Simulation summary

Calculations on RuO(SO4) in C2/c with DFT (r2SCAN) yield a formation energy from the elements of -1.2 eV per atom.

With DFT (r2SCAN), we obtain for MgP$_{2}$N$_{4}$ in Pc, no. 7 a formation energy from the elements of -0.8 eV per atom.

Calculations on BaSrPI in R3m, no. 160 with DD-RSH-CAM with spin-orbit coupling yield a theoretical bandgap of 2.7 eV.

Calculations on BaSrTa$_{2}$O$_{7}$ in Immm, no. 71 with DFT (r2SCAN) yield a ρ of 7.31 g/cm^3, a decomposition energy (negative if stable) of -12 meV atom⁻¹ and a cohesion energy of 6.93 eV per atom.

Calculations on Pr$_{2}$Ta$_{2}$O$_{7}$Cl$_{2}$ in C2/m, no. 12 with DFT (r2SCAN) yield a ρ of 7.09 g/cm^3 and a decomposition energy (negative if stable) of -17 meV atom⁻¹.

Calculations on Rb$_{2}$GeCl$_{6}$ in Fm-3m, no. 225 with r²SCAN+rVV10 yield a magnetic moment of 0.0 μ_B/atom.

Calculations on LiNi2AlO4 in Cmmm with DFT (r2SCAN) yield a cell volume per atom of 9 Å^3/atom.

With r²SCAN+rVV10 with independent particles and HSE06's gap, where absorption reaches 1 per μm, we obtain for BiSb$_{3}$O$_{8}$ in C2, no. 5 (gap: HSE06, wavelength: 589, thickness: 500) (remark: by direct transitions alone, 0.18 eV above the indirect gap) an E(α = 1 μm⁻¹) of 4.05 eV.

Calculations on Hf5Re4Cu in P4/nmm with DFT (r2SCAN) yield an incompressibility of 199 GPa.

With r²SCAN+rVV10, we obtain for KGaTe$_{2}$ in I4/mcm, no. 140 a formation energy from the elements of -0.8 eV per atom.

With r²SCAN+rVV10, we obtain for Tl2HfCl6 in P21/c a ρ of 5.45 g/cm^3, a decomposition energy (negative if stable) of -92 meV atom⁻¹ and a cohesion energy of 3.98 eV per atom. When Tl2HfCl6 (Fm-3m) is measured, the density is 5.25 g/cm³.

Calculations on NaH$_{2}$F$_{3}$ in Cmcm, no. 63 with DFT-PBE yield a ρ of 1.86 g/cm^3 and a decomposition energy (negative if stable) of 25 meV atom⁻¹.